First-principles data

As₂GaIn₆P₅ in Cm, neutral In-site vacancy (V_In) (site 3 of 6), 42-atom cell, from the pure elements
functional: rMS-RPBEl
remark: doubtful: it includes the strain energy of another functional's geometry
E_f: 2.80 eV

As₂STe₂ in R3̄m, two-dimensional crystal, 2 layers
functional: r²SCAN+rVV10
EA: 3.95 eV

Zr2TaSe5Te in P1
functional: HISS
DOS within ~0.4 eV of EF: 0.246 states/eV per atom

AgCaSr in I4mm
functional: LDA+SOC
DOS within ~0.2 eV of EF: 0.892 states/eV per atom
Fermi-surface average of vF: 4.022 10⁵ m/s

Al₅GaP₆ in R3, neutral P-site vacancy (V_P) (site 2 of 4), 48-atom cell
functional: evGW0@r²SCAN
computed widest DOS gap near the Fermi level EF: 1.349 eV
computed E_LUMO − E_HOMO: 0.743 eV

AlGa₂Sr₂ in C2/m, (010)-oriented surface, 9.2 Å film
functional: WC
workfunction: 2.54 eV

Hf5Ta2C7 in P-1
functional: OFR2
DOS within ~0.4 eV of EF: 0.205 states/eV per atom

AlAu₂LaZn, (100) slab, about 8 Å thick, with Ga for the outermost Al
functional: HSE
DOS within ~0.2 eV of EF: 0.562 states/eV per atom

CoNi3Ag2Al6 in I4mm
functional: GGA-PBEsol
computed band-gap energy: 0.00 eV

Hg₃S₂Se in P3m1, (112̄0)-oriented surface, 8.4 Å film
functional: HSEsol+SOC
remark: doubtful: the cells may differ in a second way, such as a distortion that only some of them made, so their differences needn't come from the stated change
computed band-gap energy: 1.39 eV

AgBrHgS in Pmma, As at the S position (As_S), 1 in 8
functional: r²SCAN
substitutional energy: 1.32 eV

Zn2In3, (100) film, about 11 Å thick, with Mg for the outermost In
functional: HSE
remark: doubtful
workfunction: 3.92 eV

Ti4GaC2Se in P-6m2, Nb substituting for Ti (site 2 of 2), 1 in 16
functional: MACE-MPA-0 (machine-learned potential)
substitutional energy: 0.45 eV

Cu₂InO₄ in I4₁/a, neutral In-site vacancy (V_In), 28-atom cell
functional: BEEF-vdW
DOS within ~0.4 eV of EF: 0.272 states/eV per atom
total spin magnetic moment of the cell: 0.000 μ_B
highest spin moment of any atom: 0.000 μ_B

Al₃Ca₃Ge₂Zn in P6̄2m, (101̄0)-oriented surface, 12.1 Å film
functional: HISS
DOS within ~0.2 eV of EF: 0.170 states/eV per atom

C₇Mo₃Nb₂W₂ in P3m1, Ag at the Mo position (Ag_Mo) (site 2 of 3), 11.1% Ag
functional: r²SCAN
cell parameter a: 2.959 angstrom
unit-cell parameter c: 19.91 angstrom
⟨dNN⟩ (dopant site, 6-fold coordination): 2.358 angstrom
change in cell volume per atom: 0.873 %